Ca-Mn-Al compound CaMn2Al9 [P6/mmm, hexagonal] by r²SCAN → average Bader charge of Ca 1.24 e, average Bader charge of Mn -1.97 e, average Bader charge of Al 0.30 e
hafnium tantalum silicide (HfTa2Si) [Cmcm, orthorhombic] by r²SCAN → imaginary part of the interband dielectric function at 3 eV 14, imaginary part of the interband dielectric function at 5 eV 10